DFT results

Na2LiInBr2Cl4 (P1, #1) by r²SCAN -> mean distance from Cl to its 4 nearest neighbours 2.679 Å